DFT results

formula & symmetry & method & result \\
\hline
Ba$_{6}$IrO$_{2}$ & #12 & r²SCAN+rVV10 & shear modulus 6.4 GPa; Young's modulus E 16.2 GPa; negative ratio of transverse to axial strain 0.26; ρ$_{calc}$ 4.48 g/cm^3; bulk modulus 9.1 GPa; A^U 3.3 \\
K$_{2}$Cd$_{3}$Te$_{4}$ & #62 & r²SCAN+rVV10 shifted to the HSE06 gap & refractive index for 589 nm light polarised parallel to the a-axis 2.70; refractive index n$_{b}$ at 589 nm 2.67; n$_{c}$(589 nm) 2.82 \\
KBiCuBr6 & C2 & r²SCAN+U+rVV10 & energy above hull (E$_{hull}$) 55 meV atom⁻¹; ρ$_{calc}$ 4.38 g/cm^3; energy of formation including the spin-orbit interaction -0.877 eV/atom \\
Ta$_{5}$VW$_{2}$ & #139 & r2SCAN meta-GGA & Ta–W nearest-neighbor distance 2.79 Å; shortest Ta–Ta distance 2.82 Å; Ta–V nearest-neighbor distance 2.82 Å \\